Calculated properties

Formula & Space group & Case & Theory & Mean electron mass [electron masses] \\
\hline
Zn₂MgO₃ & R3 & - & DFT (PBEsol) & 0.22 \\
HfF₂I₂ & Cmmm & at p = 1 GPa & vdW-DF-C09 & 1.07 \\
SrCaSn2O6 & P4/mmm & - & rSCAN & 0.24 \\
AsNbO₄ & Cmmm & - & DFT (PBE) & 0.24 \\
HfSnO4 & Cmmm & +0.8% biaxial strain in the (100) plane & AM05 & 0.31 \\
Si2GeO6 & C2 & -0.5% uniaxial strain along [010] & optB88-vdW & 0.53 \\
HgCd₃Se₂Te₂ & Pmm2 & - & SCAN & 0.04 \\
PAsO₄ & Pnma & biaxial ε_∥ = -1%, (100) plane & r2SCAN+D3(BJ) & 1.18 \\